DFT results

compound; space group; case; theory; remark; result
GaBP2; P3m1; -; MS0; doubtful: it includes the strain energy of another functional's geometry; ΔEf -0.22 eV/atom
Ge6SSe3Te2; P3m1; neutral tellurium vacancy (site 2 of 2), 36-atom supercell, referenced to the pure elements; PBEsol+SOC; doubtful: it includes the strain energy of another functional's geometry; E_f 2.32 eV